First-principles data

1. Cr$_{3}$NaS$_{5}$ (C2/m, #12): r²SCAN separation of the two highest valence bands in the VBM spin channel 0.00 eV
2. Cl$_{8}$Hg$_{2}$Os (C2/m, #12): r2SCAN+rVV10 separation of the two highest valence bands in the VBM spin channel 0.06 eV
3. BaAg2OsCl8 (P-1): r2SCAN+rVV10 separation of the two highest valence bands in the VBM spin channel 0.27 eV
4. Cs2CaCoCl6 (Fm-3m): r2SCAN+U+rVV10 separation of the two highest valence bands in the VBM spin channel 0.00 eV
5. PbFe3(P2O7)2 (P21/c): r2SCAN+U separation of the two highest valence bands in the VBM spin channel 0.08 eV
6. YInVCl6 (P-31c): r2SCAN+U+rVV10 separation of the two highest valence bands in the VBM spin channel 0.00 eV
7. Ba$_{7}$Ca$_{2}$Mn$_{3}$O$_{20}$V$_{2}$ (R-3m, #166): r2SCAN+U separation of the two highest valence bands in the VBM spin channel 0.13 eV
8. AgBr$_{8}$Li$_{2}$U (P-1, #2): r2SCAN+U separation of the two highest valence bands in the VBM spin channel 0.01 eV
9. NaTiCl2F2 (C2/c): r2SCAN+U separation of the two highest valence bands in the VBM spin channel 1.76 eV
10. InGa2Br8 (C2/m): r2SCAN+rVV10 separation of the two highest valence bands in the VBM spin channel 1.81 eV
11. Fr2AgCl4 (P4/mmm): r2SCAN+rVV10 separation of the two highest valence bands in the VBM spin channel 0.98 eV
12. La$_{3}$PuRb$_{4}$Se$_{8}$ (R-3m, #166): r2SCAN+rVV10 separation of the two highest valence bands in the VBM spin channel 0.08 eV, ΔE to VB top of opposite spin 1.02 eV
13. AcCoCsO$_{4}$ (P2$_{1}$/m, #11): r2SCAN+U separation of the two highest valence bands in the VBM spin channel 0.00 eV
14. Rb₂MoS₃ (P1̄, #2): r2SCAN+rVV10 separation of the two highest valence bands in the VBM spin channel 1.09 eV
15. CuNaNpTe$_{3}$ (Cmcm, #63): r2SCAN+rVV10 separation of the two highest valence bands in the VBM spin channel 0.09 eV
16. F$_{6}$FeZr (P-1, #2): r2SCAN+U separation of the two highest valence bands in the VBM spin channel 2.07 eV